Simulation summary

Q: What does HSE06 give for interstitial H near the interface of Si3N4 on GaN(1-100) (3.4 Å into the amorphous Si3N4 from interface 2, bonded to 1 N at charge +1, bonded to 1 Si at charge -1) (remark: one site in one model; a metastable level; the H stays a proton, with its electrons on the stack's own atoms; this method missed its lab check; includes rebonding)?
A: The vertical trap level above EV of GaN, charge state -1 → 0 is 1.11 eV, the E(q = 0, geometry of q = -1) − E(q = 0, relaxed geometry) is 1.65 eV and the configuration coordinate displacement ΔQ for the 0/-1 transition is 2.3 amu^½ Å.